Simulation summary

Compound, Space group, Case, Theory, Remark, Result
gaseous IrHF2, -, name: difluorohydridoiridium, PBE0-D3(BJ)//ωB97X-D3(BJ), not checked against measurements, vertical ionization energy 10.37 eV; adiabatic ionization energy 10.29 eV; vertical electron affinity 2.00 eV; adiabatic electron affinity 2.30 eV; anion vertical detachment energy 2.64 eV
Ta2C, P-3m1, Si migration by the interstitial mechanism, r2SCAN, -, Bader charge of Si (at the transition state) -0.31 e; magnetic moment of Si (at the transition state) 0.0 μB; relaxation volume (at the transition state) 18.9 Å³; shortest Si-C distance (at the transition state) 1.90 Å; shortest Si-Ta distance (at the transition state) 2.35 Å